DFT results

At the r2SCAN+rVV10 level, a Cu(111) coating on Y2Si2O7(111) shows a spacing of 1.99 Å. According to r2SCAN with hybrid band edges, a-Nb0.8Ba0.2O1.6N0.4 on 4H-SiC (remark: a learned potential made the glass; this method failed a lab check: barrier for electrons) has an electron barrier of -0.506 eV. According to r2SCAN+rVV10, F-43m CdS(100)/P4_32_12 ZnP2(001) has a work of separation of 0.53 J/m², a shortest distance across of 2.38 Å and an interface dipole of 0.03 eV. At the r2SCAN+rVV10 level, C2/c Ta2O5(100)/Fm-3m Ir(111) (remark: this method missed its lab check) shows a static permittivity of the film along the normal of 28.4. At the r²SCAN level, HfSn on top of β-Ga2O3(100) shows an interface energy of -2.70 J/m². According to r2SCAN+rVV10, P-3m1 AgScSe2(10-10) on Cmc21 Ag2GeS3(010) has a work of separation of 0.75 J/m², a shortest distance across of 2.45 Å and an interface dipole of 0.01 eV. At the r2SCAN+rVV10 level, P4_2/mnm TiO2(100)/P-6m2 WC(10-10) (remark: it rests on a soft mode; this method missed its lab check) shows a static permittivity of the film along the normal of 195. According to HSE06+SOC, the InP/Hg0.3125Zn0.5Mg0.1875S0.5625Te0.4375 interface on a (110) InP substrate has a hole barrier from the first layer into the second of 0.110 eV, a theoretical first layer's gap of 1.384 eV and a theoretical second layer's gap of 1.385 eV.